Calculated properties

formula  system  functional  remark  d_O-H [Å]  d_O-Hf [Å]  surface–adsorbate O–Si bond length [Å]  r(H···A) as hydrogen-bond acceptor from O–H [Å]
amorphous HfO2 with 6.7 OH groups/nm²  surface O atom (bonded to H and Hf, and to Si of the adsorbate; accepting an H bond from O; level with the adsorbate-free surface's top heavy atom) beside intact adsorbed SiF2, adsorption density 0.84 nm⁻²  r2SCAN+rVV10  one small patch, and a learned potential made the glass  0.96  2.27  1.79  2.03